{"compound": "Ba2In5Ga3", "space_group": "P-4m2", "system": "neutral vacant Ga site (Va_{Ga}) (4-fold site), 30-atom cell, from the pure elements", "method": "r²SCAN", "defect formation enthalpy ΔHf [eV]": 0.54}
{"compound": "Ta4Nb2TiC7", "space_group": "Cm", "system": "neutral vacant Nb site (Va_{Nb}) (site 1 of 2), 42-atom cell, from the pure elements", "method": "HSE06", "remark": "doubtful: it includes the strain energy of another functional's geometry", "defect formation enthalpy ΔHf [eV]": 4.25}
{"compound": "YScRuAg", "space_group": "P4mm", "system": "neutral B in an interstitial position (B_{i}), 32-atom cell, from the pure elements", "method": "HSE06", "remark": "doubtful: it includes the strain energy of another functional's geometry", "defect formation enthalpy ΔHf [eV]": 0.84}
{"compound": "Pt3TeS4Se", "system": "neutral Te-on-Se antisite defect (Te_{Se}) in a sheet, 36-atom cell, from the pure elements", "method": "HSE06", "defect formation enthalpy ΔHf [eV]": 0.26}
{"compound": "YScSe2", "space_group": "R3m", "system": "neutral vacant Se site (Va_{Se}) (site 2 of 2), 28-atom cell, from the pure elements", "method": "GGA-PBEsol", "defect formation enthalpy ΔHf [eV]": 4.51}
{"compound": "SrRu2IrGa4", "space_group": "R-3m", "system": "neutral vacant Ga site (Va_{Ga}) (4-fold site), 32-atom cell, from the pure elements", "method": "optB88-vdW", "remark": "doubtful: it includes the strain energy of another functional's geometry", "defect formation enthalpy ΔHf [eV]": 2.05}
{"compound": "Ga6PAs5", "space_group": "P-4m2", "system": "neutral vacant Ga site (Va_{Ga}) (site 3 of 3), 24-atom cell, from the pure elements", "method": "MACE-MPA-0 (machine-learned potential)", "defect formation enthalpy ΔHf [eV]": 2.97}
{"compound": "Hg6ZnSe3Te4", "space_group": "Cm", "system": "neutral Se-on-Te antisite defect (Se_{Te}) (site 2 of 4), 42-atom cell, from the pure elements", "method": "GGA-PBEsol", "defect formation enthalpy ΔHf [eV]": -0.17}
{"compound": "SrAuZn2Ga", "space_group": "I4mm", "system": "neutral Ga interstitial, 25-atom cell, from the pure elements", "method": "r²SCAN", "defect formation enthalpy ΔHf [eV]": 1.50}
{"compound": "CaNi2P2O8", "space_group": "R-3", "system": "neutral O vacancy (3-fold site), 52-atom cell, from the pure elements", "method": "GGA-PBEsol", "defect formation enthalpy ΔHf [eV]": 3.64}
{"compound": "La2Pt4SnSi3", "space_group": "P-4m2", "system": "neutral La-on-Pt antisite (site 1 of 3), 30-atom cell, from the pure elements", "method": "OFR2", "remark": "doubtful: it includes the strain energy of another functional's geometry", "defect formation enthalpy ΔHf [eV]": 2.51}
{"compound": "WTi2SnS8", "space_group": "C2/m", "system": "neutral W self-interstitial (W_{i}), 36-atom cell, from the pure elements", "method": "r2SCAN+SOC", "remark": "doubtful: it includes the strain energy of another functional's geometry", "defect formation enthalpy ΔHf [eV]": 0.93}
{"compound": "K2TlAsCl6", "space_group": "R3", "system": "neutral Tl-on-K antisite defect (Tl_{K}) (site 1 of 2), 30-atom cell, from the pure elements", "method": "GGA-PBEsol", "defect formation enthalpy ΔHf [eV]": 2.13}
{"compound": "Ti2PdN", "space_group": "R-3m", "system": "neutral vacant N site (Va_{N}), 28-atom cell, from the pure elements", "method": "rev-vdW-DF2", "remark": "doubtful: it includes the strain energy of another functional's geometry", "defect formation enthalpy ΔHf [eV]": 4.69}
{"compound": "Hf4C3O", "space_group": "Cmmm", "system": "neutral vacant C site (Va_{C}) (site 1 of 2), 32-atom cell, from the pure elements", "method": "HSE06", "remark": "doubtful: it includes the strain energy of another functional's geometry", "defect formation enthalpy ΔHf [eV]": 3.29}
{"compound": "Au7Cu2", "space_group": "P-62m", "system": "neutral vacant Au site (Va_{Au}) (11-fold site), 27-atom cell, Au-rich", "method": "GGA-PBEsol", "defect formation enthalpy ΔHf [eV]": 0.48}
{"compound": "Ti2Mo6CN3", "space_group": "C2", "system": "neutral vacant N site (Va_{N}) (next to 6 Mo), 36-atom cell, from the pure elements", "method": "GGA-PBEsol", "defect formation enthalpy ΔHf [eV]": 1.90}
{"compound": "MgRh2Al", "space_group": "P4/mmm", "system": "neutral Al-on-Mg antisite defect (Al_{Mg}), 32-atom cell, from the pure elements", "method": "HSE06", "remark": "doubtful: it includes the strain energy of another functional's geometry", "defect formation enthalpy ΔHf [eV]": -1.56}
{"compound": "Cd3ZnSSe3", "space_group": "Pm", "system": "neutral Zn-on-Cd antisite defect (Zn_{Cd}) (site 3 of 3), 32-atom cell, from the pure elements", "method": "PET-OMAD-S (machine-learned potential)", "defect formation enthalpy ΔHf [eV]": -0.11}
{"compound": "Pd6AuIn8", "space_group": "R-3", "system": "neutral Au-on-Pd antisite defect (Au_{Pd}), 30-atom cell, from the pure elements", "method": "WC", "remark": "doubtful: it includes the strain energy of another functional's geometry", "defect formation enthalpy ΔHf [eV]": 0.55}
{"compound": "WPt6In", "space_group": "P4/mmm", "system": "neutral vacant W site (Va_{W}), 32-atom cell, from the pure elements", "method": "SevenNet-0 (machine-learned potential)", "defect formation enthalpy ΔHf [eV]": 1.77}
{"compound": "YPd3Se4", "space_group": "Pm-3n", "system": "neutral vacant Se site (Va_{Se}), 32-atom cell, from the pure elements", "method": "PET-OMAD-S (machine-learned potential)", "defect formation enthalpy ΔHf [eV]": 2.62}
{"compound": "cubic Laves phase PuPt2", "system": "neutral vacant Pt site (Va_{Pt}), 24-atom cell, Pt-rich", "method": "MACE-MPA-0 (machine-learned potential)", "defect formation enthalpy ΔHf [eV]": 2.10}
{"compound": "Cd5Hg2Se7", "space_group": "P1", "system": "neutral Hg self-interstitial (Hg_{i}), 28-atom cell, from the pure elements", "method": "GGA-PBEsol", "defect formation enthalpy ΔHf [eV]": 1.76}
{"compound": "BaPt2Ga2", "space_group": "I4/mmm", "system": "neutral Ba self-interstitial (Ba_{i}), 25-atom cell, from the pure elements", "method": "HSE06", "remark": "doubtful: it includes the strain energy of another functional's geometry", "defect formation enthalpy ΔHf [eV]": 1.97}
{"compound": "scheelite-type YVO4", "system": "neutral vacant O site (Va_{O}), 24-atom cell, from the pure elements", "method": "HSE06", "remark": "doubtful: it includes the strain energy of another functional's geometry", "defect formation enthalpy ΔHf [eV]": 4.47}
{"compound": "YAuSi", "space_group": "P63mc", "system": "neutral vacant Y site (Va_{Y}), 24-atom cell, from the pure elements", "method": "PET-OMat-S (machine-learned potential)", "defect formation enthalpy ΔHf [eV]": 3.52}
{"compound": "MoRh2Zn", "space_group": "P4/mmm", "system": "neutral Zn-on-Mo antisite defect (Zn_{Mo}), 32-atom cell, from the pure elements", "method": "r²SCAN", "remark": "doubtful: it includes the strain energy of another functional's geometry", "defect formation enthalpy ΔHf [eV]": 0.18}
{"compound": "HfSn4S6Se4", "space_group": "P3m1", "system": "neutral vacant Se site (Va_{Se}) (site 3 of 4), 45-atom cell, from the pure elements", "method": "optB88-vdW", "remark": "doubtful: it includes the strain energy of another functional's geometry", "defect formation enthalpy ΔHf [eV]": 0.92}
{"compound": "La2ZnIn", "space_group": "P4/mmm", "system": "neutral In-on-Zn antisite defect (In_{Zn}), 32-atom cell, from the pure elements", "method": "HSE06", "remark": "doubtful: it includes the strain energy of another functional's geometry", "defect formation enthalpy ΔHf [eV]": -0.50}
{"compound": "Sn2GeSi", "space_group": "Pm", "system": "neutral vacant Sn site (Va_{Sn}) (site 3 of 6), 24-atom cell, from the pure elements", "method": "HSE06", "remark": "doubtful: it includes the strain energy of another functional's geometry", "defect formation enthalpy ΔHf [eV]": 2.07}
{"compound": "Cd3ZnO4", "space_group": "Cmmm", "system": "neutral vacant O site (Va_{O}) (next to 5 Cd and 1 Zn), 32-atom cell, from the pure elements", "method": "r2SCAN+D3(BJ)-ATM", "remark": "doubtful: it includes the strain energy of another functional's geometry", "defect formation enthalpy ΔHf [eV]": 3.45}